Simulation summary

formula	case	functional	remark	core-level Al 2p3/2 binding energy (from the vacuum level of the adsorbate-free surface, calibrated to one measured line) [eV]
Al2O3 (amorphous, 7.2 surface F per nm²)	surface Al atom (bonded to F and 4 O, and to Cl of the adsorbate; 1.9 Å below the adsorbate-free surface's top heavy atom) beside intact adsorbed SiHCl3, adsorbate coverage of 0.90 per nm²	PBEsol ΔSCF on r²SCAN+rVV10 geometries	its lab check passed, but had no case like this; one small patch, and a learned potential made the glass; the surface is metastable, as it has a lower form; its calibration, in a metal, may not carry over; at best metastable, as a reacted form is lower	81.58